First-principles data

At the ωB97M-V/C-PCM//B3LYP-D4 level, the aqueous reaction HOCl + SiH(SiH3)(OSiH3)2 → HCl + SiH(OSiH3)3 (undissociated molecules at 1 mol/L in pure water, no explicit solvent) (remark: checked against only a few measurements) shows a Gibbs energy of reaction at 25 °C of -471.8 kJ/mol.
According to r2SCAN-D4/SMD//B3LYP-D4, the reaction NH2OH + SiF(OH)2(CH2SiH3) → SiH3(CH3) + SiF(OH)2(ONH2) in aqueous solution (1 M undissociated species in pure water, implicit solvent only) (remark: checked against only a few measurements) has a Gibbs energy of reaction at 25 °C of -80.8 kJ/mol.